First-principles data

## film of PbSe(100) on cubic CdS(110)
r2SCAN+rVV10 with HSE06 band edges results
remark: this method missed its lab check
CBM of PbSe relative to CdS: -0.43 eV

## C2/c Bi2Se3O10(110) on Fm-3m ThO2(111)
r2SCAN+rVV10 with HSE06 band edges results
remark: this method missed its lab check
CBM of Bi2Se3O10 relative to ThO2: -1.93 eV

## film of HfGeO4(112) on PbSe(110)
r2SCAN+rVV10 with HSE06 band edges results
remark: this method missed its lab check
CBM of HfGeO4 relative to PbSe: 3.09 eV

## film of PbS(111) on Mg3BN3(10-10)
r2SCAN+rVV10 with HSE06 band edges results
remark: this method missed its lab check
CBM of PbS relative to Mg3BN3: -1.52 eV

## film of RbLaS2(10-11) on Bi2O2Se(103)
r2SCAN+rVV10 with HSE06 band edges results
remark: this method missed its lab check
CBM of RbLaS2 relative to Bi2O2Se: 1.93 eV

## film of La2Hf2O7(110) on PbSe(110)
r2SCAN+rVV10 with HSE06 band edges results
remark: this method missed its lab check
CBM of La2Hf2O7 relative to PbSe: 3.26 eV

## film of TiS3(001) on Bi4Ge3O12(100)
r2SCAN+rVV10 with HSE06 band edges results
CBM of TiS3 relative to Bi4Ge3O12: -0.88 eV

## film of Pb2ZrTiO6(110) [perovskite (100)] on LaOF(001)
r2SCAN+rVV10 with HSE06 band edges results
CBM of Pb2ZrTiO6 relative to LaOF: -3.14 eV

## film of Bi12GeO20(100) on SrIn2O4(001)
r2SCAN+rVV10 with HSE06 band edges results
remark: this method missed its lab check
CBM of Bi12GeO20 relative to SrIn2O4: 0.19 eV

## film of SrS2(001) on MnTe(10-10)
r2SCAN+rVV10 with HSE06 band edges results
remark: this method missed its lab check
CBM of SrS2 relative to MnTe: 0.13 eV

## film of SiSe2(010) on PdSe2(001)
r2SCAN+rVV10 with HSE06 band edges results
CBM of SiSe2 relative to PdSe2: 0.73 eV

## film of Ge2Sb2Te5(0001) on Bi2O2Se(103)
r2SCAN+rVV10 with HSE06 band edges results
remark: this method missed its lab check
CBM of Ge2Sb2Te5 relative to Bi2O2Se: 0.11 eV